Simulation summary

Crystal & Symmetry & Case & Method & Remark & Result \\
\hline
amorphous ternary oxide containing indium and gallium in a mole ratio of 1 to 5 & - & O atom (bonded to 3 Ga; 2.71 Å from the defect) at interstitial H (charge +1; as a hydroxyl; nearest metals Ga at 2.5 Å, Ga at 2.6 Å, In at 2.8 Å, Ga at 2.8 Å and In at 2.9 Å) & r2SCAN & not checked against measurements; a learned potential made the glass; without the cell's charged background, about 0.2 eV higher per unit of positive charge; with the core hole its sign may differ & initial-state O 1s core-level binding energy shift relative to the O average in the defect-free film 0.46 eV; O 1s binding energy shift in the initial-state approximation, relative to the same atom without the defect 0.05 eV \\
molybdenum mononitride (MoN) & Pnma & Zn$_{\mathrm{Mo}}$, chemical-potential range limited by precipitation of the pure elements or by vacancies forming spontaneously, without other compounds as competing phases & r2SCAN & not checked against measurements; the perfect host can distort, which makes this less sure & Zn impurity formation energy in the Mo-rich limit, referenced to bulk Zn 1.53 eV; Zn impurity formation energy in the N-rich limit, referenced to bulk Zn 0.51 eV \\
gas-phase pre-insertion complex of TaBr$_{5}$ and SiHCl leading to Ta(SiHBrCl)Br$_{4}$ & - & multiplicity = 1 & PBE0-D3(BJ)//ωB97X-D3(BJ) & not checked against measurements & H − H(separated reactants) at 298 K -118.5 kJ/mol \\
fluorinated bixbyite In$_{2}$O$_{3}$(111) at a bridging F coverage of 3.4 nm⁻² & - & surface In atom (bonded to 5 O, and to 2 O of the adsorbate; 1.5 Å below the adsorbate-free surface's top heavy atom) beside reacted hexafluoroacetylacetone (enol) (split into C5HF6O2 (on In) and H (on O)), adsorption density 0.56 nm⁻² & PBEsol ΔSCF on r2SCAN+rVV10 geometries & its lab check passed, but had no case like this; its calibration, in a metal, may not carry over; other products may be lower & In 3d5/2 BE (vs. E$_{vac}$ of the adsorbate-free surface, one-point calibration to experiment) 450.39 eV \\
gas-phase reaction MoH2Cp2 + Si(NH2)4 → MoH(NHSi(NH2)3)Cp2 + H2 & - & second reactant: a molecular model of an amino group; surface modeled: silicon nitride & PBE0-D3(BJ)//ωB97X-D3(BJ) & not checked against measurements & enthalpy of activation at 298 K (singlet pathway, from separated reactants) 273.2 kJ/mol \\
(2×2)-reconstructed GaAs(100) surface with singly H-capped As dimers & - & etch step *Ga + *AsH + HF(g) + H2O(g) → *Ga-F + *AsH-H + H2O(g) (HF splitting its H-F bond over Ga and AsH, with H2O as the proton's relay), lateral cell area of 1.28 nm² & ωB97M-V//r2SCAN+rVV10 & not checked against measurements & E(TS) − E(adsorbed state) 1.22 eV; E$_{TS}$ relative to the separated reactants 0.35 eV; reverse activation energy from the adsorbed products 0.75 eV \\
α-Al2O3 & R-3c & interstitial Pt, charge +1, spin 1/2, about C1 symmetry, nucleus: O with 3 Al at 1.86 to 1.94 Å and 1 Pt at 2.02 Å, 2.02 Å from the atom with the most spin & HSE06 & - & ¹⁷O isotropic hyperfine coupling constant -40.7 MHz; ¹⁷O anisotropic hfi parameter (A∥ − a)/2 -16.4 MHz; electric quadrupole interaction constant eQV_zz/h of O-17 -4.36 MHz; EFG asymmetry parameter η 0.47; atomic spin population (Voronoi partitioning) 0.088 electrons; s-orbital spin population in the atom's PAW sphere 0.005 electrons \\
adsorbed Al(CH$_{3}$)ClI on the Al/Cu-terminated (001) facet of the η2 phase of CuAl (lattice parameters a > c > b) & - & - & rev-vdW-DF2 & - & aluminum–chlorine bond length in the adsorbate 2.36 Å; aluminum–iodine bond length in the adsorbate 2.76 Å \\